DFT results

When H3O⁺-assisted cleavage of the Si–O bond by H3PO4 in water for the SiF3-OSi(OH)3 cluster model of SiO2 (3 additional explicit water molecules, 1 M preassociated etchant, associative pathway) is calculated with ωB97M-V/SMD//B3LYP-D4 (remark: this method missed its lab check), the Gibbs energy barrier at 25 °C (largest rise from the reactants or any minimum reached first) is 58.5 kJ/mol and the log10 of the Eyring rate per bond in s⁻¹ (25 °C, 1 mol/L of preassociated etchant) is 2.5.
When HCl attack on the Hf-O bond of the cluster Hf(OH)3-OTi(OH)3 representing doped or mixed HfO2, aqueous phase (pathway with the new ligand coordinating to the metal first, 3 additional explicit waters, preformed etchant complex at 1 mol/L) is calculated with LC-ωPBE-D3(BJ)/SMD//B3LYP-D4 (remark: this method missed its lab check; the metal has fewer neighbors than in many solids, so may react far more easily than its film; the metal may hold too few waters; ωB97M-V's barriers on metals are below measured ones; forms with a further bridge, which can be much lower, were left out), the Gibbs energy barrier at 25 °C (largest rise from the reactants or any minimum reached first) is 68.4 kJ/mol and the log10 of the Eyring rate per bond in s⁻¹ (25 °C, 1 mol/L of preassociated etchant) is 0.8.
When the aqueous-phase H3O⁺-promoted hydrolysis of the Ge–O linkage in Ge(OH)3-OH (3 extra explicit H2O, [etchant] = 1 M, associative pathway) is calculated with ωB97M-V/C-PCM//B3LYP-D4 (remark: this method missed its lab check; probably too high, as the hydronium must stay beside the bond), the Gibbs energy barrier at 25 °C (largest rise from the reactants or any minimum reached first) is 46.6 kJ/mol and the log10 of the Eyring rate per bond in s⁻¹ (25 °C, 1 mol/L of etchant) is 4.6.
When Si-N cleavage by F⁻(aq) + NH4⁺(aq) in SiH(OH)2-NHSiH3 (SiN cluster model) (3 additional explicit water molecules, 1 M preassociated etchant, associative pathway) is calculated with ωB97M-V/SMD//B3LYP-D4 (remark: this method missed its lab check; ωB97M-V's Si-N barriers are far below those from measured etch rates), the Gibbs energy barrier at 25 °C (largest rise from the reactants or any minimum reached first) is 57.8 kJ/mol and the log10 of the Eyring rate per bond in s⁻¹ (25 °C, 1 mol/L of preassociated etchant) is 2.7.
When the aqueous cleavage of the Si-O bond of Si(CH3)2-O in the ring Si(CH3)2O(SiH2O)3 (a cluster model of a low-k organosilicate) by F⁻ (3 extra explicit H2O, [etchant] = 1 M, associative pathway) is calculated with LC-ωPBE-D3(BJ)/SMD//B3LYP-D4 (remark: this method missed its lab check), the Gibbs energy barrier at 25 °C (largest rise from the reactants or any minimum reached first) is 90.0 kJ/mol and the log10 of the Eyring rate per bond in s⁻¹ (25 °C, 1 mol/L of etchant) is -3.0.
When acidic H3O⁺-promoted hydrolysis of GeH2(OH)-GeH3 in water breaking the Ge-Ge bond (cluster model of Ge) (explicit solvation by 3 extra waters, 1 molar etchant, direct channel, not via an adduct) is calculated with LC-ωPBE-D3(BJ)/SMD//B3LYP-D4 (remark: this method missed its lab check; probably too high, as the hydronium must stay beside the bond; ωB97M-V's barriers for Ge and SiGe are far above those from measured etch rates), the Gibbs energy barrier at 25 °C (largest rise from the reactants or any minimum reached first) is 194.6 kJ/mol and the log10 of the Eyring rate per bond in s⁻¹ (25 °C, 1 mol/L of etchant) is -21.3.
When the aqueous oxidation of the Ge-H bond of GeH3-H by peracetic acid with HF (3 further explicit waters, etchant at 1 mol/L, its parts already together, one-step oxidation) is calculated with r²SCAN-D4/SMD//B3LYP-D4 (remark: this method missed its lab check; B3LYP-D4 and ωB97M-V disagree, so the saddle may be misplaced; ωB97M-V's barriers for Ge and SiGe are far above those from measured etch rates), the Gibbs energy barrier at 25 °C (largest rise from the reactants or any minimum reached first) is 70.3 kJ/mol and the log10 of the Eyring rate per bond in s⁻¹ (25 °C, 1 mol/L of preassociated etchant) is 0.5.
We ran r²SCAN-D4/SMD//B3LYP-D4 on the reaction in which Cl2 oxidizes the Si-Si bond of the silicon model cluster Si(SiH3)(OH)2-SiH3 in water (3 additional explicit water molecules, 1 M etchant, single-step oxidation) (remark: this method missed its lab check) and found that its Gibbs energy barrier at 25 °C (largest rise from the reactants or any minimum reached first) is 36.6 kJ/mol and its log10 of the Eyring rate per bond in s⁻¹ (25 °C, 1 mol/L of etchant) is 6.4.
We ran PBE0-D3(BJ)/SMD//B3LYP-D4 on the aqueous cleavage of the Si-O bond of Si(CH=CH2)(CH3)2-OSiH3 (a cluster model of a silylated oxide or low-k film) by HF2⁻ (3 additional explicit water molecules, 1 M etchant, direct pathway without an adduct, not the lowest path found) (remark: this method missed its lab check) and found that its Gibbs energy barrier at 25 °C (largest rise from the reactants or any minimum reached first) is 88.6 kJ/mol.
We ran r²SCAN-D4/SMD//B3LYP-D4 on oxidation of the Si-C bond of Si(OSiH3)(OH)2-CH3 (model cluster, low-k organosilicate) by aqueous HO2⁻ (explicit solvation by 3 extra waters, 1 molar etchant, oxidation in more than one elementary step) (remark: this method missed its lab check) and found that its Gibbs energy barrier at 25 °C (largest rise from the reactants or any minimum reached first) is 77.5 kJ/mol and its log10 of the Eyring rate per bond in s⁻¹ (25 °C, 1 mol/L of etchant) is -0.8.
We ran ωB97M-V/C-PCM//B3LYP-D4 on Ge–Si bond scission in aqueous GeH(SiH3)2-SiH3, a molecular model of SiGe, by H2O with the aid of NH3 (3 additional explicit water molecules, 1 M etchant, direct pathway without an adduct, not the lowest path found) (remark: this method missed its lab check; ωB97M-V's barriers for Ge and SiGe are far above those from measured etch rates) and found that its Gibbs energy barrier at 25 °C (largest rise from the reactants or any minimum reached first) is 191.9 kJ/mol.
When Ge–Si bond cleavage in GeH2(SiH3)-SiH3 (a cluster model of SiGe) by F⁻ in aqueous solution (2 additional explicit water molecules, 1 M etchant, direct pathway without an adduct, not the lowest path found) is calculated with ωB97M-V/C-PCM//B3LYP-D4 (remark: this method missed its lab check; ωB97M-V's barriers for Ge and SiGe are far above those from measured etch rates), the Gibbs energy barrier at 25 °C (largest rise from the reactants or any minimum reached first) is 148.9 kJ/mol.
We ran ωB97M-V/SMD//B3LYP-D4 on the aqueous cleavage of the Si-N bond of Si(NHSiH3)2F-NHSiH3 (a cluster model of silicon nitride) by HCl (3 further explicit waters, etchant at 1 mol/L, its parts already together, associative path) (remark: this method missed its lab check; ωB97M-V's Si-N barriers are far below those from measured etch rates) and found that its Gibbs energy barrier at 25 °C (largest rise from the reactants or any minimum reached first) is 48.3 kJ/mol and its log10 of the Eyring rate per bond in s⁻¹ (25 °C, 1 mol/L of preassociated etchant) is 4.3.
We ran LC-ωPBE-D3(BJ)/SMD//B3LYP-D4 on acidic Si–O hydrolysis (cluster: Si(CH3)(OH)2-OSiH3, model for: low-k SiCOH, etchant: aq. H3O⁺) (2 extra explicit H2O, [etchant] = 1 M, associative pathway) (remark: this method missed its lab check; probably too high, as the hydronium must stay beside the bond) and found that its Gibbs energy barrier at 25 °C (largest rise from the reactants or any minimum reached first) is 89.8 kJ/mol and its log10 of the Eyring rate per bond in s⁻¹ (25 °C, 1 mol/L of etchant) is -2.9.
When the aqueous cleavage of the Si-Si bond of SiF3-SiH2PH2 (a cluster model of phosphorus-doped silicon) by OH⁻ (3 further explicit waters, etchant at 1 mol/L, an alternative to the lowest path found, associative path) is calculated with ωB97M-V/SMD//B3LYP-D4 (remark: this method missed its lab check; rough, as a constrained structure stands in for a saddle), the Gibbs energy barrier at 25 °C (largest rise from the reactants or any minimum reached first) is 68.5 kJ/mol.
When the Si(NH2)2(OH)-N(SiH3)2 + 2 HF reaction in water (Si–N cleavage, silicon nitride cluster model) (3 additional explicit water molecules, 1 M preassociated etchant, associative pathway) is calculated with r²SCAN-D4/SMD//B3LYP-D4 (remark: this method missed its lab check; probably overstates the barrier, as another protonated group would leave first; ωB97M-V's Si-N barriers are far below those from measured etch rates), the Gibbs energy barrier at 25 °C (largest rise from the reactants or any minimum reached first) is 68.2 kJ/mol and the log10 of the Eyring rate per bond in s⁻¹ (25 °C, 1 mol/L of preassociated etchant) is 0.8.